Calculations on the aqueous conversion of [Cu(C3H5NO2S)(H2O)]⁻ (trigonal planar, singlet, ligand bound by 1 amine N and 1 thiol S) to [Cu(C3H6NO2S)(OH)]⁻ (linear, singlet, ligand bound by 1 thiol S, protonated at amine N) (balanced by liquid water; ligand, in any protonation state: L-cysteinate) with ωB97M-V/SMD//B3LYP-D4 with 12 explicit outer waters and a learned potential's vibrations (remark: not checked against measurements; unsure by about 10 kJ/mol) yield a ΔG° at 25 °C of 2.0 kJ/mol.